SrCa8Bi6 (R-3) by r2SCAN+rVV10 shifted to the HSE06 gap => static refractive index n(0) 3.05, ion-clamped dielectric constant 9.33, refractive index n (λ = 589 nm) 4.46, double refraction at long wavelengths 0.130, Δn at 589 nm 0.363, direct-transition absorption onset at α = 1 × 10⁴ cm⁻¹ 1.57 eV